Simulation summary

ZrIn₆ in Fm-3m, no. 225, neutral hydrogen at an interstitial site (Hᵢ), indium-rich, 28 atoms/cell; MS-B86bl (remark: doubtful: it includes the strain energy of another functional's geometry); ΔEf: 0.77 eV